First-principles data

H6LiNaSi (F-43m, #216) (-0.5% [111] uniaxial strain) was studied in PBE (remark: doubtful), where its lowest zone-center optical phonon frequency (negative if imaginary) equals -71.43 cm⁻¹.